When an added Ag atom in a-Si4O5N2 (ground-state site in each structural model, averaged over models) is calculated with HSE06 on r2SCAN geometries (remark: not checked against measurements; a learned potential made the glass; charge or spin leaves the guest in some cells), the transition level above valence band (+1/0) is 3.07 eV and the transition level above valence band (0/-1) is 3.44 eV.
We ran r2SCAN+rVV10 on the (100) surface of rock salt (Fm-3m) GaN (bare, lowest termination found) (remark: not checked against measurements) and found that its surface energy is 1.40 J/m².
We ran HSE06 on Ar_i in Al7BN8 (space group Cm, monoclinic) (ordered phase of the alloy) and found that its distance from the Ar atom to its nearest neighbour, Al (charge +4) is 2.35 Å, its distance from the Ar atom to its nearest neighbour, B (charge 0) is 1.88 Å, its distance from the Ar atom to its nearest neighbour, B (charge -1) is 1.98 Å and its distance from the Ar atom to its nearest neighbour, B (charge -2) is 2.02 Å.
We ran LAK with a full core hole on r2SCAN geometries on an O atom (neighbours Zn at 1.96 Å (which has 4 O), Zn at 1.97 Å (4 O), Zn at 2.08 Å (4 O), Zn at 2.18 Å (3 O); 2.72 Å from the defect) at an O vacancy (charge 0; the missing O was bonded to 4 Zn; nearest metals Zn at 1.4 Å, Zn at 1.7 Å, Zn at 2.1 Å, Zn at 2.5 Å and Zn at 3.6 Å) in amorphous ternary oxide containing indium and zinc in a mole ratio of 1 to 5 (remark: such values missed their lab check; a learned potential made the glass) and found that its shift of the onset of the O K-edge absorption (relative to the same atom without the defect) is 0.04 eV and its shift of the centroid of the O K-edge absorption (relative to the same atom without the defect) is -0.24 eV.
When an ordered monolayer of the alcohol C18H38O (R-OH → RO* + ½ H2, R = octadecyl) on bare Al(111) (3.63 molecules per nm², 1 per cell) is calculated with BEEF-vdW on rev-vdW-DF2 geometries (remark: not checked against measurements), the work function of the uncoated surface is 4.29 eV.
When the V_O–Ti_Ga complex in beta-gallium sesquioxide (space group C2/m, monoclinic) (CN(Ga site) = 6 O at 2.00 Å on average, CN(O site) = 4 Ga at 2.01 Å on average, total moment 1 μ_B in the +2 charge state and 0 μ_B in the +1 charge state, using the metastable structure of the +1 charge state) is calculated with HSE06 (remark: one charge is never the lowest (negative U); it has rearranged away from the named sites; the pair isn't bound at some charges; such energies were too low in their lab check), the vertical photoionization energy (electron release from charge +1) is 2.97 eV.
We ran r2SCAN+rVV10 on the etch step (*O)3Si(OH) + HF(g) + H2O(g) → (*O)2SiF(OH) + *OH + H2O(g) (HF breaking the Si-O back bond, with H2O as the proton's relay) on α-quartz SiO2(10-10) with 7.6 vicinal silanols per 100 Å² (1.31 nm² slab model) (remark: charges from the smooth valence density) and found that its Bader charge of the reacting Si atom at the transition state is 3.26 e and its Bader charge of the reacting F atom at the transition state is -0.85 e.
We ran HSE06 on an O vacancy with 2 N in place of 2 O beside it near the interface of amorphous SiO2 on amorphous InGaZnO4 (a-InGaZnO4 side of interface 1, d = 6.4 Å) (remark: one site in one model; the defect moves or rebonds away from this site; this method missed its lab check) and found that its isotropic N-14 hyperfine coupling of the atom with the most spin (charge state +1) is 32.0 MHz.
When the aqueous cleavage of the Si-Ge bond of SiH2(GeH3)-GeH3 (a cluster model of SiGe) by F⁻ (1 further explicit water, etchant at 1 mol/L, associative path) is calculated with ωB97M-V/C-PCM//B3LYP-D4 (remark: this method missed its lab check; with so few waters the barrier may be far off; ωB97M-V's barriers for Ge and SiGe are far above those from measured etch rates), the Gibbs energy barrier at 25 °C (largest rise from the reactants or any minimum reached first) is 31.8 kJ/mol and the log10 of the Eyring rate per bond in s⁻¹ (25 °C, 1 mol/L of etchant) is 7.2.
When Hf on Ta's site in ferroelectric LiTaO3 (space group R3c) (in the growth that favours it most, with chemical potentials relative to the elements of -9.21 eV for Hf and -8.51 eV for Ta) is calculated with r2SCAN with HSE06 band edges (remark: not checked against measurements), the formation energy with Fermi level at valence band top (charge +1) is 1.10 eV.
We ran DD-RSH-CAM on Ni_Hf in HfSiO4 (hafnium(IV) silicate) (space group I41/amd, tetragonal) (remark: a charge may not be stable; this method missed its lab check) and found that its lowest stable charge is -3 e.
When vacancy-compensated Mg-doped Pca2₁ ZrO2, Mg on 6.25% of cation sites and vacancies on 3.12% of O sites (0% biaxial strain relative to the polar phase's (001) plane, lowest-energy orientation for this phase, one Zr30Mg2O62 SQS cell) is calculated with r2SCAN+rVV10 (remark: the best-oriented polar phase is strongly distorted), the volume per cation site is 33.70 Å³ and the mean in-plane stress (positive if tensile) is -0.6 GPa.
When a Ga atom (bonded to 5 O; 3.69 Å from the defect) at interstitial H (charge +1; as a hydroxyl; nearest metals Ga at 2.5 Å, Ga at 2.7 Å, Ga at 2.7 Å, In at 2.7 Å and Ga at 3.3 Å) in amorphous ternary oxide containing indium and gallium in a mole ratio of 1 to 2 is calculated with r²SCAN (remark: such values missed their lab check; a learned potential made the glass), the quadrupole coupling C_Q of ⁷¹Ga is -22.9 MHz and the field-gradient asymmetry η is 0.26.
We ran optB88-vdW//rev-vdW-DF2 on the reaction W(CH3)6* → W(CH3)5* + CH3* on Si-terminated tetragonal WSi2(112) precovered with 4.8 I per nm² (1.24 nm² cell) (remark: the same calculation in rev-vdW-DF2 missed its lab check on clean surfaces' barriers; the barrier may be too high, as the path starts above the reactants' lowest state; the surface itself rearranges; the layer rearranges into a higher form than its reference, and a lower one may exist; the path may rise further; only an estimate, as no saddle converged) and found that its activation barrier from the adsorbed reactant is 0.74 eV and its energy of the transition state relative to the gas-phase reactant is 0.22 eV.
We ran r2SCAN ΔSCF on r2SCAN+rVV10 geometries on a C atom (in C12H33N4Zr; bonded to 3 H and N; one of 4 alike) of reacted Zr(NEtMe)4 (turned into C12H33N4Zr (with H from the slab, on O)) on Al2O3 (amorphous, 7.2 surface OH per nm²) (adsorbed at an areal density of 0.45/nm²) (remark: its lab check passed, but had no case like this; one small patch, and a learned potential made the glass; the surface is metastable, as it has a lower form; other products may be lower) and found that its core-level C 1s binding energy (from the vacuum level of the adsorbate-free surface, calibrated to one measured line) is 290.84 eV.
We ran r2SCAN on HSE06 geometries on Sr on Hf's site next to interstitial Li in monoclinic HfO2 (space group P21/c) (charge 0, spin 1/2, about C1 symmetry, nucleus: O with 1 O at 2.11 Å and 4 Hf at 2.17 to 2.70 Å, with the most spin) (remark: this charge is never the stable one; in a test radical the isotropic part was over 25% off the all-electron value) and found that its isotropic ¹⁷O hyperfine coupling a is -105 MHz and its axial ¹⁷O hyperfine coupling b (A∥ = a + 2b) is -84.8 MHz.